Q: What does HISS give for V_O+NH near the interface of amorphous HfO2 on amorphous In2O3 (distance from interface 1 into the amorphous In2O3: 1.3 Å) (remark: one site in one model; the glass itself may hold the carrier; the passivant doesn't stay bonded at the defect; the defect moves or rebonds away from this site; includes a wider rearrangement of the stack; an unsure charge correction; its depth differs with its charge; the same calculation in HSE06 missed its lab check)?
A: The thermodynamic transition level ε(+6/+5) relative to the valence band maximum of amorphous In2O3 is 2.12 eV.